Calculated properties

r2SCAN+rVV10 predicts that the reaction H2S → SH* + H* (dissociative adsorption) on bare α-quartz SiO2(0001), closed by siloxane bridges (1.44 nm² cell) (remark: the saddle covers only part of the step; the saddle may be that of another motion; charges from the smooth valence density) has a Bader charge QB (reacting Si, TS) of 3.15 e, a Bader charge QB (reacting O, TS) of -1.53 e, a Bader charge QB (reacting S, TS) of -0.65 e and a Bader charge QB (reacting H, TS) of 0.69 e.